Calculated properties

* gas-phase dissociation RhCp(CO)(OH2)⁺ → RhCp(CO) + H2O⁺: ωB97M-V//ωB97X-D3(BJ) (remark: not checked against measurements; a ground state's spin is unsure) energy change on dissociation at 0 K 7.00 eV
* wurtzite GaN with Be on 12.5% of the cation sites and Hf on 12.5% of the cation sites, stress-free, one quasi-random Ga36Be6Hf6N48 cell: DFT (PBEsol) (remark: not checked against measurements) a-axis lattice constant 3.199 Å, c lattice parameter 5.108 Å